Calculated properties

When H2 Na2 Pd1 in I4/mmm, tetragonal is calculated with PBEsol, the volume is 14 Å³/atom.